First-principles data

A (100)-oriented surface of HfRuSi (space group Pnma, no. 62) (t$_{film}$ = 6.4 Å) was studied in DFT (r2SCAN), where its surface energy per unit area equals 2.76 J m-2. Within DFT-LDA, a (110)-oriented surface of CsHgBrI$_{2}$ (space group P2$_{1}$/m, no. 11) (t$_{film}$ = 10.2 Å) (remark: doubtful: it includes the strain energy of another functional's geometry) is found to have a surface energy per unit area of 0.08 J m-2. A (100)-oriented surface of Co$_{2}$Ni$_{8}$Zn (space group C2/m, no. 12) (t$_{film}$ = 12.2 Å) was studied in DFT (r2SCAN), where its surface energy per unit area equals 2.79 J m-2. Within HISS, the (101) surface of HfTa4Nb5 (space group P4/mmm) (6.4 Å film) (remark: doubtful: it includes the strain energy of another functional's geometry) is found to have a surface energy per unit area of 2.55 J m-2. Within DFT (r2SCAN), the (110) surface of PdCuZnAl (space group P4mm) (6.4 Å film) is found to have a surface energy per unit area of 1.29 J m-2. Within vdW-DF2, the (001) surface of RhPt2Bi4 (space group C2/m) (6.1 Å film) (remark: doubtful: it includes the strain energy of another functional's geometry) is found to have a surface energy per unit area of 0.69 J m-2. The (0001) surface of Au (space group Fm-3m) (9.8 Å film) was studied in DFT-LDA (remark: doubtful: it includes the strain energy of another functional's geometry), where its surface energy per unit area equals 1.16 J m-2. When Au (Fm-3m) is measured, the mean surface energy is 1.41 J/m² (at melting point, in vacuum, zero creep). A (010)-oriented surface of Cd$_{2}$ZnSeTe$_{2}$ (space group Cm, no. 8) (t$_{film}$ = 4.4 Å) was studied in DFT (PBEsol), where its surface energy per unit area equals 0.26 J m-2. Within DFT (r2SCAN), the (10-10) surface of MgLaAu4Zn2 (space group R-3m) (6.4 Å film) is found to have a surface energy per unit area of 1.01 J m-2. Within DFT (PBEsol), a (11$\bar{2}$0)-oriented surface of KCuTe (space group P$\bar{6}$m2, no. 187) (t$_{film}$ = 6.6 Å) is found to have a surface energy per unit area of 0.39 J m-2. Within DFT (PBEsol), a (100)-oriented surface of TaIrO$_{4}$ (space group C2/m, no. 12) (t$_{film}$ = 5.9 Å) is found to have a surface energy per unit area of 0.98 J m-2. A (100)-oriented surface of BaNiSi (space group P4/nmm, no. 129) (t$_{film}$ = 6.0 Å) was studied in DFT (PBEsol), where its surface energy per unit area equals 0.86 J m-2. A (010)-oriented surface of Hf$_{3}$TaNb$_{2}$C$_{6}$ (space group C2/m, no. 12) (t$_{film}$ = 14.4 Å) was studied in DFT (PBEsol), where its surface energy per unit area equals 3.61 J m-2. A (110)-oriented surface of BaCuBi (space group I4$_{1}$md, no. 109) (t$_{film}$ = 8.3 Å) was studied in DFT (PBEsol), where its surface energy per unit area equals 0.55 J m-2. A (110)-oriented surface of L21 GdAu$_{2}$In (t$_{film}$ = 4.9 Å) was studied in hybrid DFT (HSE06) (remark: doubtful: it includes the strain energy of another functional's geometry), where its surface energy per unit area equals 0.93 J m-2. A (100)-oriented surface of Ta$_{8}$Sn (space group I4/mmm, no. 139) (t$_{film}$ = 19.6 Å) was studied in PET-MAD-S 1.6 (machine-learned potential), where its surface energy per unit area equals 3.16 J m-2.